DFT results

At the LDA level, rhombohedral Pd3Te2 (#155) shows a mean atomic volume of 20.5 A^3/atom.
According to HSE06, hexagonal EuAuGe (#187) has a magnetization M of 2.33 μ_B/atom.
At the PET-OMat-S (machine-learned potential) level, rhombohedral Au2InSnSb2 (#160) shows a mean atomic volume of 26.3 A^3/atom.
At the PBEsol level, monoclinic Hf2ZrSe4S2 (#8) shows a polycrystalline longitudinal sound velocity of 3.666 km/s, a transverse wave speed cT in a polycrystalline solid of 2.204 km/s and an elastic-constant Debye temperature TD of 252.3 K.
According to HSE06, tetragonal Ca4BiTe2Br (#139) (at 2 GPa) has a calculated minimum direct band gap of 1.631 eV.
According to r2SCAN, tetragonal RhPd5 (#123) (-3% biaxial strain in the (100) plane, other dimensions held) has a softest optical mode frequency at q = 0 (negative if unstable) of 81.30 cm^-1.
According to r2SCAN, Cd2MnI5Cl (Cm) (+3% uniaxial strain along [100], other dimensions held) has a largest local spin magnetic moment μ_spin of 4.540 μ_B.
At the PBEsol level, rhombohedral Mg2CdHg4S7 (#160) shows a K0 of 59 GPa.
At the vdW-DF3-opt1 level, orthorhombic Ca2PdNiZn (#44) (+3% biaxial strain in the (001) plane) shows an electronic DOS in a window of about ±0.2 eV centered on the Fermi energy of 0.480 states/eV per atom, an E_strain of 9.946 meV per atom and a direction-averaged in-plane stress σip (positive for tension) of 2.979 GPa.
According to r²SCAN+D3(BJ)-ATM, tetragonal Ag2SbAlTe4 (#82) has an electron effective mass m* of 0.54 m0.
According to mBEEF, monoclinic KNaTl2Cl4 (#10) has a mean atomic volume of 30.7 A^3/atom.
According to PBEsol, rhombohedral Cu3TaS3Te (#160) has a static dielectric constant of 7.7.